Computed values

compound	space group	system	method	remark	isotope shift of the harmonic wavenumber (¹⁵N in place of ¹⁴N at an N 1.79 Å from the defect's Be) [cm-1]
wurtzite gallium mononitride	P63mc, No. 186	Be_i–Fe_Ga complex, charge +1, Cs symmetry, local vibrational mode: the 5th highest of 7, in a phonon gap	r2SCAN meta-GGA	its lab check passed, but had no case like this	-3.7